Calculated properties

Ag<sub>2</sub>HgGeTe<sub>4</sub> (100) in I-42m, 6.3 Å thin film; PBEsol; surface energy σ 0.4 J/m^2
Au<sub>4</sub>Al in I4/m, neutral H<sub>i</sub>, supercell size: 25 atoms, chemical potential limit: Au-rich; SevenNet-l3i5 (machine-learned potential); defect formation energy 0.6 eV
Ru<sub>2</sub>PtNiAl<sub>4</sub> (110) in P4mm, 10.6 Å thin film; HSE06; E<sub>vac</sub> − E<sub>F</sub> 4.9 eV
Hf<sub>6</sub>PtBi in Pm-3, neutral Bi<sub>Hf</sub>, pure-element reservoirs, 32-atom supercell; HSE06 (remark: doubtful: it includes the strain energy of another functional's geometry); defect formation energy 0.8 eV